DFT results

formula; symmetry; case; method; remark; result
Ca2RhZn3; R-3m; neutral Ca vacancy, 24-atom cell; DFT (LDA); -; density of states N(E) averaged over approximately EF ± 0.4 eV 0.492 states/eV per atom
HfSe3; P21/m; Nb substituting for Hf, 1 in 8; optPBE-vdW; -; density of states N(E) averaged over approximately EF ± 0.4 eV 0.185 states/eV per atom
NaPdTl2F6; I4/mmm; neutral Pd self-interstitial, supercell of 30 atoms; DFT (r2SCAN); -; density of states N(E) averaged over approximately EF ± 0.4 eV 0.263 states/eV per atom
W5MoN6; P3m1; neutral missing N atom (site 2 of 6), supercell of 48 atoms; DFT (PBEsol); -; density of states N(E) averaged over approximately EF ± 0.4 eV 0.659 states/eV per atom
V3Cr3Ge2; R32; -; DFT (PBEsol); -; density of states N(E) averaged over approximately EF ± 0.4 eV 0.592 states/eV per atom
HfPtSi; P21/m; -; DFT (r2SCAN); -; density of states N(E) averaged over approximately EF ± 0.4 eV 0.250 states/eV per atom
Y3In4; R-3; neutral B at an interstitial site, supercell of 28 atoms; DFT (LDA); -; density of states N(E) averaged over approximately EF ± 0.4 eV 0.640 states/eV per atom
Ca2PtGe2; C2/m; neutral Pt antisite on the Ge site (9-fold site), supercell of 30 atoms; hybrid DFT (HSE06); -; density of states N(E) averaged over approximately EF ± 0.4 eV 0.330 states/eV per atom
Zr4CoGa; P4/mcc; neutral Zr antisite on the Ga site, supercell of 24 atoms; r2SCAN+rVV10; -; density of states N(E) averaged over approximately EF ± 0.4 eV 1.119 states/eV per atom
LaRhNiP2; Cmme; Al substituting for Ni, 1 in 6; hybrid DFT (HSE06); -; density of states N(E) averaged over approximately EF ± 0.4 eV 0.430 states/eV per atom
CaPd2Sn; P63/mmc; -; DFT (PBEsol); -; density of states N(E) averaged over approximately EF ± 0.4 eV 0.509 states/eV per atom
TiNbCo4Al2; P4/mmm; -; DFT (PBEsol); -; "density of states N(E) averaged over approximately EF ± 0.4 eV 0.600 states/eV per atom; spin polarization near the Fermi level 31.07 %; largest local spin magnetic moment μ_spin 0.778 μB; MAE (positive for easy axis) 0.005 meV/atom; magnetocrystalline anisotropy energy per unit volume (positive values favor an easy axis) 0.059 MJ/m³; local orbital moment on the most magnetic species 0.023 μB"
δ′-NbN; P63/mmc; Re substituting for Nb, 1 in 18; hybrid DFT (HSE06); -; density of states N(E) averaged over approximately EF ± 0.4 eV 0.097 states/eV per atom
Ir3Co4Pt; P4mm; -; optB88-vdW; -; "density of states N(E) averaged over approximately EF ± 0.4 eV 1.347 states/eV per atom; spin polarization near the Fermi level -15.81 %; largest local spin magnetic moment μ_spin 1.628 μB"
BaCaCu8P4; C2/m; -; DFT (r2SCAN); -; "density of states N(E) averaged over approximately EF ± 0.4 eV 0.341 states/eV per atom; mixing enthalpy with respect to Cmmm BaCu4P2 and Cmmm CaCu4P2 29.58 meV/atom"
LaPt4Al3; R-3m; Zn substitutional on Al (8-fold site), substituted fraction x = 1/21; SOGGA; -; density of states N(E) averaged over approximately EF ± 0.4 eV 0.316 states/eV per atom
Nb2TiVO8; Imm2; S substitutional on O (site 1 of 4), substituted fraction x = 1/24; DFT (r2SCAN); -; "density of states N(E) averaged over approximately EF ± 0.4 eV 0.285 states/eV per atom; spin polarization near the Fermi level 65.29 %; M_tot per cell 8.998 μB; largest local spin magnetic moment μ_spin 1.928 μB"
Ca2GaAl2; C2/m; neutral missing Ca atom (15-fold site), supercell of 30 atoms; r2SCAN+SOC; -; density of states N(E) averaged over approximately EF ± 0.4 eV 0.457 states/eV per atom
NbMoNi2Al4; P-4m2; neutral Al antisite on the Ni site, supercell of 32 atoms; HISS; -; density of states N(E) averaged over approximately EF ± 0.4 eV 0.513 states/eV per atom
Y2IrAuC; P4/mmm; Ni substitutional on Au, Ni doping level: 12.5%; DFT (PBEsol); -; density of states N(E) averaged over approximately EF ± 0.4 eV 0.392 states/eV per atom
Ba2MgAg3Zn4; P-4m2; neutral Ag-on-Zn antisite (site 2 of 3), 30-atom cell; DFT (LDA); -; density of states N(E) averaged over approximately EF ± 0.4 eV 0.528 states/eV per atom
Zr5Ti3N4; Pmm2; -; HSEsol; -; density of states N(E) averaged over approximately EF ± 0.4 eV 0.388 states/eV per atom
Sc3Zn2Ga; P-3m1; -; DFT (LDA); -; density of states N(E) averaged over approximately EF ± 0.4 eV 0.760 states/eV per atom
Hf2Ta2AlC3; P63/mmc; Zr substitutional on Hf, Zr doping level: 6.25%; BEEF-vdW; -; density of states N(E) averaged over approximately EF ± 0.4 eV 0.261 states/eV per atom
LaCuAuGe2; I-4m2; neutral La interstitial, 25-atom cell; vdW-DF-cx; -; density of states N(E) averaged over approximately EF ± 0.4 eV 0.337 states/eV per atom
CrPd6Zn; Pmmm; Pt substitutional on Pd (next to 2 Cr, 8 Pd and 2 Zn), substituted fraction x = 1/24; DFT (PBEsol); -; "density of states N(E) averaged over approximately EF ± 0.4 eV 0.986 states/eV per atom; M_tot per cell 0.000 μB; largest local spin magnetic moment μ_spin 2.722 μB"
MgAuAg3; C2/c; Cu substituting for Mg, 1 in 6; AM05; -; density of states N(E) averaged over approximately EF ± 0.4 eV 0.265 states/eV per atom
HfCo2Al5; I4/mmm; -; HSE03; -; density of states N(E) averaged over approximately EF ± 0.4 eV 0.271 states/eV per atom
CaMg3Cu3; P63/m; -; HSE03; -; density of states N(E) averaged over approximately EF ± 0.4 eV 0.323 states/eV per atom
LiBa5Nb4O15; R-3m; F substitutional on O (site 1 of 3), substituted fraction x = 1/15; hybrid DFT (HSE06); -; density of states N(E) averaged over approximately EF ± 0.4 eV 0.169 states/eV per atom
MgPt6Pd; Fm-3m; -; DFT (r2SCAN); -; density of states N(E) averaged over approximately EF ± 0.4 eV 0.943 states/eV per atom
BaLaO; P4/nmm; C substitutional on O, substituted fraction x = 1/8; DFT (PBEsol); doubtful: it relaxed to a cell whose proportions differ from the given one's by over 8%; density of states N(E) averaged over approximately EF ± 0.4 eV 1.127 states/eV per atom